Calculations on the (112̄0) facet of rhombohedral Sb1 Te1 Y2 (R3̄m) (6.5 Å film) with r²SCAN yield a calculated bandgap energy of 0.00 eV.
With r²SCAN, we obtain for As substituting for Si in Ir2Ni4GaSi (P-4m2) (1 in 4) a mean density of states in a window of roughly ±0.4 eV centred on E_F of 0.751 states/eV per atom, a spin polarization around the Fermi energy of -47.62 %, a total magnetization of the cell of 9.727 μB and a largest on-site spin moment of 0.805 μB.
With PBEsol+D3(BJ), we obtain for a neutral Ba vacancy defect (v_Ba) in rhombohedral Ag1 Ba2 I1 O6 (R3̄) (40-atom cell) (remark: doubtful: the moment doesn't fit the electron count, so bands are partly filled on this k-mesh) a total magnetization of the cell of 0.741 μB and a largest on-site spin moment of 0.069 μB.
Calculations on the (010) facet of orthorhombic Ba1 N1 O1 Y1 (Pca2₁) (8.4 Å film) with HSE yield an EA of 0.81 eV.